DFT results

r2SCAN (VASP) run on Si (Fd-3m), interstitial platinum at a coherent (111) twin boundary, charge 0, relative to its lowest site in the bulk (remark: not checked against measurements) finished: E_seg (0.0 Å from the fault midplane, coordinated by 6 Si) = -0.205 eV, E_seg (1.4 Å from the fault midplane, coordinated by 6 Si) = -0.220 eV, E_seg (4.5 Å from the fault midplane, coordinated by 6 Si) = -0.003 eV, E_seg (7.9 Å from the fault midplane, coordinated by 6 Si) = 0.008 eV, E_seg (8.9 Å from the fault midplane, coordinated by 7 Si) = 0.273 eV
RPBE on rescaled r2SCAN geometries (VASP) run on Ag (Fm-3m), iridium on a silver site at a coherent twin boundary (CTB) on (111), relative to its site in the bulk (remark: not checked against measurements) finished: E_site at d = 0.0 Å from the fault center (hexagonal layer) = 0.024 eV, site energy at 2.4 Å from the fault center (cubic stacking) = 0.017 eV